Simulation summary

When a neutral Ti-on-Zr antisite in HfZr2TiO8 in Cmmm (24-atom cell) is calculated with GGA-PBEsol, the calculated widest gap near the Fermi level is 2.561 eV and the calculated gap between filled and empty levels is 2.561 eV. When a neutral Zr-on-Pb antisite in ordered PbZr0.5Ti0.5O3 in Pmm2, No. 25 (calculated in a cell of 30 atoms) is calculated with PBE0, the calculated widest gap near the Fermi level is 2.958 eV, the calculated gap between filled and empty levels is 1.103 eV and the largest spin moment on one atom is 0.553 μB. When a neutral Te-on-Se antisite (next to 3 Cd and 1 Zn) in ordered Cd0.75Zn0.25Se0.5Te0.5 in P3m1, No. 156 (calculated in a cell of 32 atoms) is calculated with HSE06@PBE, the calculated widest gap near the Fermi level is 0.783 eV and the calculated gap between filled and empty levels is 0.783 eV. We ran GGA-PBEsol on a Sn substitutional on As in cubic BAs in F-43m, No. 216 (substitution level 1/16) (remark: doubtful: the k-points may have missed a band edge, or a crossing of bands) and found that its calculated widest gap near the Fermi level is 1.022 eV. In the lab, undoped BAs (F-43m) shows a band gap of 1.8 eV (approximate value). When a neutral Sc vacancy defect in ordered Sc0.5Al0.5N in Pmn21, No. 31 (calculated in a cell of 32 atoms) is calculated with r²SCAN, the calculated widest gap near the Fermi level is 1.794 eV and the calculated gap between filled and empty levels is 0.317 eV. We ran rev-vdW-DF2 on GeBrI in P3m1, No. 156 and found that its calculated widest gap near the Fermi level is 2.046 eV and its calculated gap between filled and empty levels is 2.046 eV. When YSc3InN5 in Cm, No. 8 is calculated with RPBE, the calculated widest gap near the Fermi level is 0.748 eV and the calculated gap between filled and empty levels is 0.748 eV. When a neutral Al vacancy defect (site 3 of 3) in Al3Ta3N8 in Pm, No. 6 (calculated in a cell of 42 atoms) is calculated with GGA-PBEsol, the calculated widest gap near the Fermi level is 1.003 eV and the calculated gap between filled and empty levels is 0.000 eV. We ran GGA-PBEsol on 2H-CuGaO2 and found that its calculated widest gap near the Fermi level is 0.724 eV and its calculated gap between filled and empty levels is 0.724 eV. As measured, CuGaO2 (phase not stated) has an optical gap of 3.6 eV (direct absorption edge, at F and L points). When ordered Ba0.5Ca0.5Ga2O4 in Imm2, No. 44 is calculated with PBE0@PBE, the calculated widest gap near the Fermi level is 5.666 eV and the calculated gap between filled and empty levels is 5.666 eV. We ran GGA-PBEsol on a Ga substitutional on Si in alpha-quartz SiO2 (substitution level 1/9) and found that its calculated widest gap near the Fermi level is 5.275 eV and its calculated gap between filled and empty levels is 0.000 eV. When undoped SiO2 (quartz, P3121) is measured, the band gap is 9.0 eV (approximate). When Cd substituting for In (next to 2 As and 2 P) in In3Ga3PAs5 in Pmm2 (1 in 6) is calculated with r²SCAN, the calculated widest gap near the Fermi level is 0.375 eV and the calculated gap between filled and empty levels is 0.000 eV. We ran revPBE on ordered W0.5Mo0.5O3 in Pc, No. 7 and found that its calculated widest gap near the Fermi level is 1.560 eV and its calculated gap between filled and empty levels is 1.560 eV. We ran LDA on a neutral O vacancy defect (site 1 of 4) in HfSn2GeO8 in Cmm2, No. 35 (calculated in a cell of 24 atoms) and found that its calculated widest gap near the Fermi level is 2.124 eV and its calculated gap between filled and empty levels is 2.124 eV. We ran GGA-PBE on a neutral H vacancy defect (12-fold site) in Sr2H3I in P-3m1, No. 164 (calculated in a cell of 24 atoms) (remark: doubtful: the moment doesn't fit the electron count, so bands are partly filled on this k-mesh) and found that its calculated widest gap near the Fermi level is 1.829 eV and its calculated gap between filled and empty levels is 0.000 eV. When a C substitutional on N (next to 2 Al and 2 Ga) in ordered Ga0.2Al0.8N in Imm2, No. 44 (with 10% carbon) is calculated with GGA-PBE (remark: doubtful), the calculated widest gap near the Fermi level is 2.156 eV. We ran GGA-PBEsol on a neutral Pb-on-Al antisite in Pb2AlNbO6 in P4/mmm (40-atom cell) and found that its calculated widest gap near the Fermi level is 1.169 eV and its calculated gap between filled and empty levels is 0.000 eV. When As substituting for S (site 6 of 7) in Zn8S7Se in P3m1 (1 in 21) is calculated with GGA-PBE, the calculated widest gap near the Fermi level is 1.664 eV and the calculated gap between filled and empty levels is 0.000 eV. We ran GGA-PBE on a neutral Pt vacancy in half-Heusler TiPtGe in F-43m (24-atom cell) and found that its calculated widest gap near the Fermi level is 0.614 eV and its calculated gap between filled and empty levels is 0.614 eV. We ran GGA-PBEsol on a neutral Al vacancy defect (site 2 of 6) in Al6P5As in Pm, No. 6 (calculated in a cell of 24 atoms) (remark: doubtful: the moment doesn't fit the electron count, so bands are partly filled on this k-mesh) and found that its calculated widest gap near the Fermi level is 0.938 eV and its calculated gap between filled and empty levels is 0.000 eV. When Sb6SSe4Te4 in Cm, No. 8 is calculated with r²SCAN+D3(BJ), the calculated widest gap near the Fermi level is 0.389 eV and the calculated gap between filled and empty levels is 0.389 eV. We ran MS2 on In2GaAlO6 in P-6m2 and found that its calculated widest gap near the Fermi level is 2.352 eV and its calculated gap between filled and empty levels is 2.352 eV. When a neutral N vacancy defect (site 1 of 3) in ordered In0.4Al0.6N in R-3m, No. 166 (calculated in a cell of 40 atoms) is calculated with LDA, the calculated widest gap near the Fermi level is 1.298 eV and the calculated gap between filled and empty levels is 0.000 eV. When a neutral Ca-on-Mg antisite in CaMgTe2 in P3m1, No. 156 ((0001)-oriented, in-plane biaxial strain of +1.2%, supercell size 36 atoms) is calculated with HSE06@PBE, the calculated widest gap near the Fermi level is 2.994 eV and the calculated gap between filled and empty levels is 2.994 eV.